Simulation summary

C [Fd-3m], Be on C's site next to a vacancy of C, charge -2, spin 1, about C3v symmetry / HSE06 hybrid DFT (remark: such values missed their lab check; not corrected for spin contamination) / zero-field splitting D (spin-spin part only) 2974 MHz / size of the zero-field splitting E (spin-spin part only) 0.00 MHz
4H-silicon carbide, C–Mg defect pair (C_{Si}–Mg_{Si}), 4H phase, net charge 0, total spin 1, silicon h site and silicon k site, approximate point group C1 / r2SCAN on HSE06 geometries (remark: such values missed their lab check; the ground state is unsure; not corrected for spin contamination) / zero-field splitting D (spin-spin part only) 1418 MHz / size of the zero-field splitting E (spin-spin part only) 371 MHz